Calculations on gaseous [(LiBr)2]⁻ (doublet, rearranged, anion of: lithium bromide dimer) with ωB97X-D3(BJ) yield a harmonic wavenumber (mode 1 of 6 in ascending order) of 50 cm-1, a harmonic wavenumber (mode 2 of 6 in ascending order) of 115 cm-1, a harmonic wavenumber (mode 3 of 6 in ascending order) of 124 cm-1, a harmonic wavenumber (mode 4 of 6 in ascending order) of 148 cm-1, a harmonic wavenumber (mode 5 of 6 in ascending order) of 379 cm-1 and a harmonic wavenumber (mode 6 of 6 in ascending order) of 606 cm-1.

With r2SCAN, we obtain for C on Si's site in beta-Si3N4 (space group P63/m) (charge 0, Cs symmetry, local vibrational mode: the 3rd highest of 3, in a phonon gap) (remark: its lab check passed, but had no case like this; may lie within the host's longitudinal optical band) a harmonic wavenumber of 756 cm-1.